formula	symmetry	system	theory	remark	result
NbAs	I4_1md, tetragonal	free-standing 0.68 nm thick (112) film, 6 atomic layers, unlike faces with the top one Nb-terminated, with 3.2 H atoms/nm² adsorbed in an ordered layer on the top face	PBEsol on rescaled r2SCAN geometries	functionals differ widely on its moments	DOS(EF) normalised by the number of atoms in the conductor 1.06 states/(eV atom)
MgO	Fm-3m, cubic	Pd at the Mg position (PdMg), charge +2	r2SCAN meta-GGA	such values missed their lab check	O 1s core-electron binding energy shift ΔCEBE referenced to defect-free bulk (initial-state model, mean of 6 atoms at a distance of 2.0 Å from the defect centre) 2.22 eV
CH3 on Al3Ti(110) with Al termination and an Cl precoverage of 10.0 per nm²	-	1.4 nm² cell	rev-vdW-DF2	the surface itself rearranges; the layer rearranges into a lower form than its reference; an adsorbed state may be short-lived; may include a further rebuilding of the surface	shortest C–Al bond length between adsorbate and surface 1.98 Å; length of the C–H bond in the adsorbed state 1.10 Å
gaseous Ru(C4H6)(CO)	-	name: (butadiene)(carbonyl)ruthenium	G0W0@ωB97X-D3(BJ)//ωB97X-D3(BJ)	not checked against measurements	binding energy of the occupied level numbered 7 from the HOMO, degenerate sets counted once 13.4 eV; binding energy of the occupied level numbered 8 from the HOMO, degenerate sets counted once 13.9 eV; binding energy of the occupied level numbered 9 from the HOMO, degenerate sets counted once 14.6 eV; binding energy of the occupied level numbered 10 from the HOMO, degenerate sets counted once 15.1 eV; binding energy of the occupied level numbered 11 from the HOMO, degenerate sets counted once 16.9 eV; binding energy of the occupied level numbered 12 from the HOMO, degenerate sets counted once 17.8 eV
amorphous indium-gallium oxide (2:1 In:Ga)	-	O atom (bonded to 4 In at 2.13 to 2.25 Å), defect-free, quenched sample 5	r2SCAN meta-GGA	such values missed their lab check; a learned potential made the glass	electric quadrupole coupling constant C_Q of the O-17 nucleus -1.80 MHz; η (EFG) 0.43
TiAl	P4/mmm, tetragonal	free-standing 0.56 nm diameter [100] nanowire, indices of the four-atom cell, 6 atoms per repeat, as Al3Ti3, 300 K, current along the wire	PBEsol on rescaled r2SCAN geometries	not checked against measurements; functionals differ widely on its moments	conductance in the ballistic limit 1.59 G₀; ballistic Landauer conductance per cross-sectional area G/A 0.516 ×10¹⁵ S/m²; ballistic conductance per unit area relative to bulk 0.576; conductivity normalised by its bulk value at the same constant τ 0.328; percentage of ballistic conductance carried by majority-spin electrons 69 %
wurtzite GaN	-	pair made of Al at the Ga position and Zn at the Ga position (AlGa–ZnGa), charge 0, spin 1/2, about C1 symmetry, nucleus: Ga with 4 N at 1.95 Å, 5.04 Å from the atom with the most spin	DD-PBE0 on HSE06 geometries	-	site spin magnetisation (Voronoi-cell integration) 0.003 electrons
α-cristobalite SiO2(101) with 4.9 single Si-OH groups per nm²	-	reaction O-SiMe2Cl* + O3 → O-SiMeCl(OOOMe)* (oxidant's insertion; following O-H* + SiMe2Cl2 → O-SiMe2Cl* + HCl; the grafted Si is bonded to one O of the surface), 1.63 nm² cell	HSE06-D3(BJ)//r2SCAN+rVV10	not checked against measurements	reactant adsorption energy (negative if bound) -0.06 eV; reaction energy ΔE, separated reactants → product -2.74 eV; energy of the product at the best site found, relative to the separated reactants -2.82 eV
amorphous In-Ga-Zn-O (In:Ga:Zn = 5:1:6)	-	O atom (bonded to 2 In and 2 Zn; 3.04 Å from the defect) at an O vacancy holding one H (charge +1; as H on metal; the missing O was bonded to 3 In; nearest metals In at 2.1 Å, In at 2.3 Å, In at 2.5 Å, Zn at 3.4 Å and In at 3.5 Å)	r2SCAN meta-GGA	such values missed their lab check; a learned potential made the glass; the sign means little, as η is near 1	electric quadrupole coupling constant C_Q of the O-17 nucleus 2.67 MHz; η (EFG) 0.99
bare Co(0001)	-	surface Co atom (bonded to H and 9 Co, and to C of the adsorbate; level with the adsorbate-free surface's top heavy atom; one of 2 alike) beside intact adsorbed (benzene)(1,3-cyclohexadiene)ruthenium, coverage 1.19 per nm²	r2SCAN+rVV10	partly dissociated, with a bond stretched by over 18%	Co–H bond length 1.81 Å; length of the shortest cobalt–cobalt bond 2.40 Å; longest Co–Co bond length 2.53 Å; surface–adsorbate Co–C bond length 2.15 Å
diamond cubic Si	Fd-3m	Zn on Si's site next to interstitial F, in its lowest form at each charge	HSE06 hybrid DFT	the spin is unsure	ε(0/+) − Ev 0.06 eV; pressure dependence of the (+1/0) level above EV, d(ET − EV)/dP -5 meV/GPa; shift per unit pressure of the (+1/0) trap depth measured from the conduction band edge, EC − ET -13 meV/GPa
amorphous In-Ga-Zn-O (In:Ga:Zn = 1:1:4)	-	O atom (bonded to 1 Ga and 3 Zn at 1.84 to 2.09 Å), defect-free, quenched sample 6	r2SCAN meta-GGA	such values missed their lab check; a learned potential made the glass	electric quadrupole coupling constant C_Q of the O-17 nucleus -1.85 MHz; η (EFG) 0.71
gaseous GeMe3(O2CH)	-	name: (formato)trimethylgermane	binary-encounter-Bethe (BEB) theory on G0W0 levels//ωB97X-D3(BJ)	this method missed its lab check	peak electron-impact TICS 17.9 Å²
rhombohedral BaTiO3	R3m	Zn on Ti's site	DD-RSH-CAM	-	ε(2-/0) − Ev 1.57 eV; Ec − ε(2-/0) 3.62 eV
Rh(CH2CHCH2)3(ads) → Rh(CH2CHCH2)2(ads) + CH2CHCH2(ads) on I-covered Rh(111), initial I coverage 3.8 atoms nm⁻²	-	1.57 nm² cell	RPBE//rev-vdW-DF2	only an estimate, as no saddle converged	Ea,rev (from separately adsorbed products) 1.11 eV
bare Cu(111) surface	-	one impact of a neutral 50 eV Ar atom, incident along the normal, on a line that passes 1.39 Å from Cu at the top and 1.43 Å from Cu at the top, slab at 0 K, at the moment of the greatest force on the projectile	r2SCAN molecular dynamics	one trajectory, not a mean	force on the incident particle 48.8 eV/Å; nearest-neighbour projectile–Cu separation dNN 1.45 Å; projectile depth d below the host's uppermost atom (d < 0 above it) 0.82 Å; Ek(projectile) 1.74 eV